Relaxed structures from a DFT study of the reaction Ti(N(CH3)2)3(Cp)* → Ti(N(CH3)2)2(Cp)* + N(CH3)2* on Si-terminated C54-TiSi2(111) precovered with 4.4 I per nm²

They can include metastable forms and reference structures, such as a clean host or a free molecule. Learned potentials proposed many of the starting structures, and made any amorphous part.

A slab (I8Si64Ti32), relaxed in rev-vdW-DF2 with the first 40 atoms held:
104
Lattice="13.9682 0 0 -5.9337 13.0041 0 0 0 27.5" pbc="T T F"
Si 10.981 0.555 6
Si 1.509 2.181 6
Si 6.006 3.806 6
Si 10.502 5.432 6
Si 1.03 7.057 6
Si 5.526 8.683 6
Si -3.946 10.308 6
Si 0.551 11.934 6
Si 8.08 1.548 6.934
Si -1.392 3.174 6.934
Si 3.104 4.799 6.934
Si 7.601 6.425 6.934
Si -1.871 8.05 6.934
Si 2.625 9.676 6.934
Si 7.122 11.301 6.934
Si -2.35 12.927 6.934
Ti 13.449 0.798 7.256
Ti 3.977 2.423 7.256
Ti 8.473 4.049 7.256
Ti -0.999 5.674 7.256
Ti 3.498 7.3 7.256
Ti 7.994 8.925 7.256
Ti -1.478 10.551 7.256
Ti 3.019 12.176 7.256
Ti 6.051 0.165 8.19
Ti 10.548 1.791 8.19
Ti 1.076 3.416 8.19
Ti 5.572 5.042 8.19
Ti 10.068 6.667 8.19
Ti 0.597 8.293 8.19
Ti 5.093 9.918 8.19
Ti -4.379 11.544 8.19
Si 1.948 1.04 8.512
Si 6.445 2.666 8.512
Si 10.941 4.291 8.512
Si 1.469 5.917 8.512
Si 5.965 7.542 8.512
Si -3.506 9.168 8.512
Si 0.99 10.793 8.512
Si 5.486 12.419 8.512
Si 8.501 0.478 9.441
Si 13.002 2.111 9.439
Si -1.454 6.975 9.445
Si 3 8.607 9.444
Si 7.513 10.226 9.45
Si -1.918 11.847 9.449
Si 3.517 3.729 9.462
Si 8.02 5.33 9.453
Si 4.321 1.333 9.729
Si 8.841 2.93 9.723
Si -0.644 4.56 9.71
Si 3.84 6.203 9.741
Si 8.341 7.8 9.729
Si -1.118 9.432 9.72
Si 3.367 11.073 9.73
Si 7.85 12.72 9.731
Si 10.887 0.654 10.507
Si 5.962 3.887 10.504
Si 5.432 8.78 10.48
Si -3.993 10.405 10.492
Si 0.502 12.031 10.492
Si 1.468 2.257 10.632
Si 10.431 5.522 10.554
Si 0.962 7.15 10.578
Ti 6.834 1.501 11.145
Ti 11.293 3.131 11.116
Ti 1.819 4.766 11.142
Ti 6.316 6.387 11.114
Ti -3.167 8.024 11.1
Ti 1.335 9.635 11.144
Ti 5.839 11.252 11.129
Ti -3.598 12.86 11.085
Ti 8.402 4.149 11.882
Ti -1.082 5.805 11.88
Ti 13.482 0.909 12.014
Ti 3.841 2.485 11.992
Ti 3.39 7.371 11.998
Ti 7.966 8.994 11.975
Ti -1.529 10.648 11.951
Ti 2.967 12.295 11.957
Si -0.285 3.44 12.15
Si 8.726 6.636 12.2
Si -0.766 8.287 12.158
Si 8.271 11.516 12.242
Si 4.671 0.169 12.309
Si 9.205 1.838 12.288
Si 4.193 5.02 12.318
Si 3.731 9.927 12.332
Si 11.111 0.508 12.837
Si 5.605 8.56 12.826
Si -3.841 10.063 12.844
Si 0.653 11.829 12.835
Si 6.106 3.681 12.851
Si 10.614 5.279 12.923
Si 1.047 7.098 13.142
Si 1.604 2.623 13.245
I -5.747 12.814 14.631
I 4.489 1.451 14.727
I 4.02 6.249 14.708
I 3.456 11.224 14.759
I 7.366 8.673 14.876
I -2.226 10.296 14.869
I 1.172 3.431 15.625
I 0.513 7.507 15.617
